crystal & space group & system & theory & remark & result \\
\hline
Bi2Ir2O7 & P21 & - & r2SCAN & - & G-modulus 60 GPa; E 161 GPa \\
tetragonal Ag$_{3}$Au$_{2}$ & #139 & - & r²SCAN+rVV10 & - & ΔH$_{f}$ -0.06 eV atom⁻¹ \\
monoclinic Al$_{2}$Ge$_{2}$O$_{7}$ & #10 & - & r²SCAN, from the elastic constants & - & v$_{L}$ (polycrystal) 8.74 km s⁻¹; polycrystalline transverse sound velocity 4.95 km s⁻¹; Debye characteristic temperature from elastic data 763 K \\
tetragonal AgAlSi$_{2}$As$_{4}$ & #82 & (100)-oriented surface & r2SCAN & - & surface energy 0.69 J m-2 \\
rhombohedral AuIrS$_{2}$ & #166 & - & r2SCAN & - & volume 19.2 Å^3/atom \\
monoclinic Mn$_{2}$Fe$_{2}$AsSe$_{2}$ & #11 & - & r2SCAN & - & ρ$_{calc}$ 6.16 g/cm³; decomposition energy (negative if stable) 62 meV/atom; cohesive energy per atom 3.90 eV atom⁻¹; DOS(E$_{F}$) 0.20 per eV per atom \\
delafossite AgRhO$_{2}$ & #166 & - & SCAN & - & ΔH$_{f}$ -0.78 eV atom⁻¹ \\
TaNbCo6 & Fm-3m & (110) surface & r2SCAN & - & surface energy 2.80 J m-2 \\
triclinic Cs$_{3}$As$_{4}$OCl$_{6}$F$_{7}$ & #1 & (010)-oriented surface & r2SCAN & - & surface energy 0.08 J m-2 \\
Ti2PoO6 & C2 & (001) surface & r2SCAN & perhaps lowered by a distortion & surface energy 0.75 J m-2 \\
CoScI & F-43m & - & r2SCAN & - & ρ$_{calc}$ 6.63 g/cm³; decomposition energy (negative if stable) 932 meV/atom; cohesive energy per atom 3.22 eV atom⁻¹; DOS(E$_{F}$) 0.82 per eV per atom \\
orthorhombic Y$_{5}$Ga$_{2}$Pb$_{13}$ & #25 & - & r2SCAN & - & magnetic moment 0.00 Bohr magnetons per atom \\
cubic TaFeRuIn & #216 & - & r²SCAN+rVV10 & - & magnetic moment 0.00 Bohr magnetons per atom \\
rhombohedral Ba$_{4}$Zr(PO$_{4}$)$_{4}$ & #166 & - & r2SCAN & - & G-modulus 38 GPa; E 99 GPa \\
rhombohedral InMoO$_{3}$ & #148 & - & r²SCAN+U & - & bulk elastic modulus 189 GPa \\
rhombohedral TlIn$_{7}$S$_{8}$ & #160 & - & r²SCAN+rVV10 with independent particles and HSE06's gap & - & polarization anisotropy of the absorption onset 1.26 eV; independent-particle electronic dielectric constant 6.86; photovoltaic efficiency limit for an absorber thickness of 500 nm 27.9 %; α at λ = 589 nm 2.49 per μm \\